Computed values

| Compound | Case | Theory | Cu 3d contribution to the orbital from which the electron is removed in vertical ionisation [%] | O 2p contribution to the orbital from which the electron is removed in vertical ionisation [%] | C 2p contribution to the orbital from which the electron is removed in vertical ionisation [%] | RMS radius of the vertically ionized orbital [Å] |
|---|---|---|---|---|---|---|
| gaseous Cu(acac)(NCMe) | name: (acetonitrile)(acetylacetonato)copper | ωB97M-V//ωB97X-D3(BJ) | 56 | 32 | 8 | 1.7 |